Simulation summary

Compound, Space group, Method, Result
intermetallic Mg6Pd5Zn, #71, r²SCAN, elastic constant (C11) 166 GPa; elastic constant (C12) 85.2 GPa; elastic constant (C13) 34.6 GPa; elastic constant (C22) 112 GPa; elastic constant (C23) 86.0 GPa; elastic constant (C33) 163 GPa
Cu3GeSe2S2, C2, r²SCAN, mean Bader charge (Cu) 0.53 e; mean Bader charge (Ge) 1.13 e; mean Bader charge (Se) -0.58 e; mean Bader charge (S) -0.78 e
Cr(Se2O5)(HSeO3), #62, r²SCAN+U, quadrupole coupling size (H) 0.277 MHz; highest NQR line (H) 0.215 MHz
C22H16Cd2N6O8, P-1, r²SCAN+rVV10, field gradient Vzz (Cd) -6.16 ×10²¹ V/m²; field gradient's asymmetry (Cd) 0.42